Computed values

Formula, Space group, System, Theory, Remark, Result
Nb substituting for one Ti atom 4.2 Å beneath the Si-terminated (021) surface of C49-TiSi₂, -, axes a < c < b, rev-vdW-DF2, the real surface would probably be partly covered by its own adatoms, height of Nb above the clean surface's top atoms -4.18 Å; displacement of Nb from the lattice site 0.01 Å; distance from Nb to the nearest Si 2.60 Å; Bader charge of Nb 0.78 e; largest displacement of a host atom 0.05 Å
fifth transition state in the aqueous oxidation of the Ge-Si bond of GeH(OH)2-SiH3 (a cluster model of SiGe) by H2O2 with F⁻, -, "3 further explicit waters, etchant at 1 mol/L, its parts already together, multistep oxidation; at this point: Ge-O forms, O-O breaks and 2 H transfers", B3LYP-D4/C-PCM, -, Ge-Si distance (bond to the leaving group) 2.891 Å; magnitude of the imaginary frequency 174 cm-1; Ge-O distance (forming bond) 2.519 Å; angle between the forming bond and the bond to the leaving group 36 degrees
α-quartz GeO2, P3121, "Hf on Ge's site next to a vacancy of Ge, charge -1, spin 1/2, about C1 symmetry, nucleus: O with 1 O at 1.31 Å and 1 Ge at 1.85 Å, 1.31 Å from the atom with the most spin", HSE06, -, isotropic ¹⁷O hyperfine coupling a -30.4 MHz; axial ¹⁷O hyperfine coupling b (A∥ = a + 2b) -56.7 MHz; quadrupole coupling eQVzz/h of ¹⁷O -13.0 MHz; field-gradient asymmetry η 0.19; net spin on the atom (in its Voronoi cell) 0.308 electrons; net s spin on the atom (in its PAW sphere) 0.005 electrons
AlN₂Ti, I4₁/amd, "iridium on the nitrogen site (Ir_N), atomically ordered alloy", r2SCAN, -, Bader charge of Ir -1.92 e; magnetic moment of Ir 0 μB; relaxation volume 18.8 Å³; shortest Ir-Al distance 2.20 Å; shortest Ir-Ti distance 2.26 Å; shortest Ir-N distance 2.40 Å
the aqueous cleavage of the Si-Si bond of SiF3-SiH2F (a cluster model of silicon) by water, -, "3 further explicit waters, in pure water, associative path", ωB97M-V/C-PCM//B3LYP-D4, this method missed its lab check, "Gibbs energy of the reactant complex relative to the separated reactants (25 °C) 5.0 kJ/mol; Gibbs energy of the first transition state relative to the separated reactants (Si-O forms and H transfer, 25 °C) 45.0 kJ/mol; Gibbs energy of the intermediate relative to the separated reactants (adduct, 25 °C) 14.5 kJ/mol; Gibbs energy of the second transition state relative to the separated reactants (Si-Si breaks and 3 H transfers, 25 °C) 92.4 kJ/mol; Gibbs energy of the product complex relative to the separated reactants (25 °C) -105.0 kJ/mol"
(101) surface of α-cristobalite SiO₂ with a single-silanol density of 4.9 nm⁻², -, "Zn atom (in CH2Zn; bonded to C, and to O of the surface) of the adsorbed product of the step O-ZnMe* + H → O-Zn(CH2)* + H2 (earlier: ZnMe2 binds at O-H and loses Me as CH4), adsorbed at an areal density of 0.61/nm²", r²SCAN ΔSCF on r²SCAN+rVV10 geometries, not checked against measurements; the product may have lower forms, core-level Zn 2p3/2 binding-energy shift (relative to Zn bonded to 2 C in gaseous ZnMe2) -0.18 eV; initial-state part of the Zn 2p3/2 shift (relative to Zn bonded to 2 C in gaseous ZnMe2) 0.38 eV; final-state (screening) part of the Zn 2p3/2 shift (relative to Zn bonded to 2 C in gaseous ZnMe2) -0.56 eV
reaction MoH2Cp2* + H* → MoHCp2* + H2* on Mo(321) precovered with 10.8 H per nm², -, simulation cell of 1.67 nm² in the surface plane, harmonic transition-state theory on rev-vdW-DF2, "this method missed its lab check on clean surfaces' barriers; an adsorbate's ring lies on the surface, and has nearly left its metal; the barrier may be too high, as the path starts above the reactants' lowest state; may be too fast, as any rise to the separated fragments isn't counted", "log10 of the forward rate constant in s⁻¹ (200 °C, per site at unit coverages) -9.9; log10 of the forward rate constant in s⁻¹ (300 °C, per site at unit coverages) -5.8; log10 of the forward rate constant in s⁻¹ (400 °C, per site at unit coverages) -3.0"
orthorhombic (Pca2_1) ZrO₂(001) ferroelectric capacitor with Mo(110) electrodes at zero bias, -, "8 cation planes thick, bcc Mo strained to fit the film, abrupt single-domain model, polarization counted from cubic fluorite, with 1/2 O removed for each outermost cation at its top interface, polarized toward the top interface, at the interface that the polarization points toward", r²SCAN+rVV10, not checked against measurements; the film reconstructed here, distance from the film's outermost cations to the electrode's first plane 2.46 Å; buckling of the electrode's first plane 0.28 Å; Bader charge of the nearer half of the electrode -2.39 e/nm²; mean Bader charge of the film's outermost O -1.28 e; greatest height of the film's O beyond its outermost cations 0.96 Å